DFT results

| compound | symmetry | method | energy above hull [meV/atom] | cohesive energy [eV/atom] | density [g/cm³] |
|---|---|---|---|---|---|
| LaPN2 | C2/c | r2SCAN | 203 | 5.39 | 4.69 |